DFT results

Crystal; Case; Theory; Remark; E_f (vs. NH₃(g), H₂(g)) [eV]; Coverage-induced change in adsorption energy from the clean surface (positive if weaker) [eV]
NH2 adsorbed on Ru(0001) precovered with 5.9 O per nm²; 1.02 nm² cell; optB88-vdW//rev-vdW-DF2; the same calculation in rev-vdW-DF2 missed its lab check on clean surfaces; -0.49; 0.25